Computed values

Q: What does HISS give for HfAg2 (space group P6/mmm)?
A: The compression modulus is 111 GPa.

Task: estimate the r²SCAN result for tetragonal AlV5 (space group P4/mmm).
Answer: density 5.733 g cm⁻³, mean nearest-neighbour (NN) spacing 2.563 Å, cell parameter a 3.061 Å, c lattice constant 8.707 Å and average distance from the V site to its first coordination shell 2.706 Å